Computed values

1. TaNb₂W (P2/m, #10): r²SCAN Ta 5d orbital occupancy per atom 4.0, Ta 5d-band center vs. E_F (occupied states) -1.83 eV, Nb 4d orbital occupancy per atom 4.3, Nb 4d-band center vs. E_F (occupied states) -1.84 eV, W 5d orbital occupancy per atom 4.9, W 5d-band center vs. E_F (occupied states) -2.00 eV
2. GeSb₂Te₄ (R3m, #160): r2SCAN+rVV10 Te 5s orbital occupancy per atom 1.8, barycentre of the filled part of the Te 5s band referenced to the valence band edge E_v -11.58 eV, Te 5p orbital occupancy per atom 4.2, barycentre of the filled part of the Te 5p band referenced to the valence band edge E_v -3.11 eV
3. YCrB4-type YbAlB₄: r²SCAN B 2p orbital occupancy per atom 2.5, B 2p-band center vs. E_F (occupied states) -4.46 eV
4. La₆Ge₂N (P2₁/c, #14): r²SCAN Ge 4p orbital occupancy per atom 3.0, Ge 4p-band center vs. E_F (occupied states) -1.69 eV, N 2p orbital occupancy per atom 3.9, N 2p-band center vs. E_F (occupied states) -3.26 eV